Compound & System & Functional & Remark & Initial-state energy vs. neutral site plus a gas-phase H atom [eV] \\
\hline
O vacancy close to the SiO$_{2}$/Al$_{0.25}$Ga$_{0.75}$N interface for the two polar orientations of Al$_{0.25}$Ga$_{0.75}$N & 5.9 Å into the amorphous SiO2 from interface 1, the metal face, (0001), of Al0.25Ga0.75N against SiO2, total charge 0, reaction: among the atoms of Si-Si + a free H atom, a step that forms Si-H & HISS & one path at one site in one model; the start was held apart, and is no minimum; not checked against measurements & 0.10 \\